Calculated properties

We ran r²SCAN on HgTi(AsO₄)₂(0 1 0) surface (space group C2/m, no. 12) and found that its surface energy is 0.59 J/m².

We ran r2SCAN+U on Ni₄TiGeO₈ (space group R3m, no. 160) and found that its density is 5.54 g/cm³.